{"compound": "ZnK2Cl4", "space_group": "No. 33", "method": "r2SCAN+rVV10", "density [g/cm³]": 2.47}
{"compound": "AgAsO3", "space_group": "C2/m", "method": "r²SCAN", "remark": "elastically unstable", "density [g/cm³]": 6.29}
{"compound": "RuBiO4", "space_group": "No. 14", "method": "r²SCAN", "remark": "elastically unstable", "density [g/cm³]": 8.21}
{"compound": "MoVNbO6", "space_group": "No. 15", "method": "r2SCAN+U", "density [g/cm³]": 5.60}
{"compound": "Ag3RhP2O8", "space_group": "No. 12", "method": "r²SCAN", "density [g/cm³]": 6.15}
{"compound": "AlV3", "space_group": "No. 223", "method": "r²SCAN", "density [g/cm³]": 5.26}
{"compound": "rhombohedral CeBaO3", "space_group": "No. 167", "method": "r²SCAN", "density [g/cm³]": 6.30, "observed": "CeBaO3 (perovskite type, Pnma): density 6.355 g/cm³ (X-ray cell volume)"}
{"compound": "In6RhGe2", "space_group": "No. 189", "method": "r²SCAN", "density [g/cm³]": 7.85}
{"compound": "Hf3S", "space_group": "No. 63", "method": "r²SCAN", "density [g/cm³]": 12.5}
{"compound": "Sc4Nb2Al3C3", "space_group": "C2/c", "method": "r²SCAN", "density [g/cm³]": 4.08}
{"compound": "Ti4Ag2O9", "space_group": "No. 12", "method": "r²SCAN", "density [g/cm³]": 4.92}
{"compound": "Mg3Yb4H14", "space_group": "No. 189", "method": "r²SCAN", "density [g/cm³]": 5.95}
{"compound": "Ag2BaTe2", "space_group": "No. 164", "method": "r2SCAN+rVV10", "remark": "elastically unstable", "density [g/cm³]": 6.57}
{"compound": "SrRuO3", "space_group": "Cm", "method": "r²SCAN", "remark": "elastically unstable", "density [g/cm³]": 6.16, "observed": "SrRuO3 (orthorhombic, Pnma): density 6.484 g/cm³"}
{"compound": "Ca6Al2N", "space_group": "I4/mmm", "method": "r²SCAN", "density [g/cm³]": 2.08}
{"compound": "Ba6Sb2N", "space_group": "Cmce", "method": "r2SCAN+rVV10", "density [g/cm³]": 4.91}
{"compound": "VAg3O4", "space_group": "No. 121", "method": "r²SCAN", "density [g/cm³]": 6.00}
{"compound": "SrPdRuO6", "space_group": "P312", "method": "r²SCAN", "density [g/cm³]": 5.24}
{"compound": "InAgSrF6", "space_group": "No. 102", "method": "r²SCAN", "density [g/cm³]": 4.60}
{"compound": "GaCu3Ti4", "space_group": "No. 166", "method": "r²SCAN", "remark": "elastically unstable", "density [g/cm³]": 6.38}
{"compound": "Y2La3Se6", "space_group": "No. 166", "method": "r2SCAN+rVV10", "remark": "metallic, and in good metals electrons carry most of the heat", "density [g/cm³]": 5.70, "hydrostatic bulk modulus [GPa]": 41.8, "Debye temperature [K]": 194, "minimum lattice thermal conductivity [W/(m K)]": 0.42}
{"compound": "Sr2O(SO4)", "space_group": "C2/m", "method": "r²SCAN", "remark": "elastically unstable", "density [g/cm³]": 3.87}
{"compound": "Al6Rh", "space_group": "No. 63", "method": "r²SCAN", "density [g/cm³]": 4.04}
{"compound": "BaP2F12", "space_group": "No. 115", "method": "r2SCAN+rVV10", "density [g/cm³]": 3.21}
{"compound": "Y5V2O12", "space_group": "C2/m", "method": "r2SCAN+U", "density [g/cm³]": 5.09}
{"compound": "Cu2NiBa2", "space_group": "No. 166", "method": "r2SCAN+rVV10", "density [g/cm³]": 5.51}
{"compound": "Fe2K2Cl7", "space_group": "No. 12", "method": "r2SCAN+U+rVV10", "remark": "elastically unstable", "density [g/cm³]": 2.11}
{"compound": "Cu5Mn2O18P4", "space_group": "No. 5", "method": "r2SCAN+U", "density [g/cm³]": 4.27}
{"compound": "Y2Pd4CuP3", "space_group": "P-4m2", "method": "r²SCAN", "density [g/cm³]": 7.54}
{"compound": "MgCaSiO4", "space_group": "No. 62", "method": "r²SCAN", "remark": "elastically unstable", "density [g/cm³]": 3.28, "observed": "density 3.046 g/cm³ (monticellite, 298 K)"}
{"compound": "NpYBa2S6", "space_group": "No. 14", "method": "r2SCAN+rVV10", "density [g/cm³]": 4.86}
{"compound": "SnCaSiS4", "space_group": "No. 11", "method": "r2SCAN+rVV10", "density [g/cm³]": 3.27}